Computed values

DFT (LDA) gives CuGaTe2 (No. 6) (+0.8% biaxial strain in the (001) plane) a mean density of states in a window of roughly ±0.2 eV centred on EF of 0.048 states/eV per atom.

PET-OMAD-S (machine-learned potential) predicts that PbSn2MgTe4 (No. 25) has a volume per atom of 30.5 A^3/atom.

rev-vdW-DF2 gives Ir5Co (No. 12) (spins parallel) a magnetic moment per atom of 0.13 μB per atom.

DFT-PBEsol gives Fe4AlSi3 (No. 123) (-2.4% biaxial strain in the (100) plane) a mean density of states in a window of roughly ±0.2 eV centred on EF of 0.415 states/eV per atom, a strain energy of 21.25 meV atom⁻¹ and a ⟨σ∥⟩ (tension positive) of -14.27 GPa.

vdW-DF-cx predicts that Ti2ZnN (P63/mmc) (+2% biaxial strain in the (0001) plane, other dimensions held) has a mean density of states in a window of roughly ±0.2 eV centred on EF of 0.501 states/eV per atom.

DFT-r2SCAN predicts that Ba4ZrTaRu2O12 (No. 166) (+1% biaxial strain in the (0001) plane, other dimensions held) has a mean density of states in a window of roughly ±0.4 eV centred on EF of 0.226 states/eV per atom, a spin polarization P close to the Fermi level of -99.22 %, a largest local magnetic moment (spin contribution) of 0.958 μ_B, a strain energy of 2.609 meV atom⁻¹ and a ⟨σ∥⟩ (tension positive) of 2.822 GPa.

MACE-MPA-0 (machine-learned potential) gives BaFeO2H (No. 123) a c44 of 71.98 GPa, a Poisson's ratio from the Hill-averaged bulk and shear moduli of 0.268, a longitudinal sound velocity vl (polycrystalline) of 5.907 km/s, a transverse sound velocity vt of the polycrystalline aggregate of 3.324 km/s and a Debye temperature ΘD from the average sound velocity of 469.6 K.

PET-OMat-S+D3(BJ) (machine-learned potential) gives C4H5BrN2O (P-1) (at 2 GPa) a lowest zone-centre optic mode frequency (negative when imaginary) of 61.50 cm⁻¹.

DFT-PBEsol predicts that Cr6CSe2 (No. 12) has a volume per atom of 11.8 A^3/atom.

rVV10 predicts that Bi2SbGaSe6 (No. 160) has an E_f of -0.33 eV/atom.

PET-OMat-S (machine-learned potential) predicts that SmIr3B (Pm-3m) has an E_f of -0.57 eV/atom.

DFT-r2SCAN gives Cu9Se8 (No. 225) (remark: doubtful: it includes the strain energy of another functional's geometry) an E_f of -0.17 eV/atom.

SCAN+rVV10 predicts that B2Al5As4Bi3 (No. 160) has a volume per atom of 23.5 A^3/atom.

r²SCAN+D3(BJ) gives W2VS5Te (P3m1) a ρ of 6.909 g/cm3, a ⟨dNN⟩ of 2.428 angstrom, a length of lattice vector a of 3.230 angstrom, a c of 18.79 angstrom and an average of the 6 shortest interatomic distances from the V site of 2.369 angstrom.

MS-B86bl gives MgSnP2O8 (C2/m) a conduction-band effective mass of 0.58 mₑ.

TPSSh gives C6H12N4O8Sn (No. 2) a calculated lowest direct band-gap energy E_dir of 3.804 eV.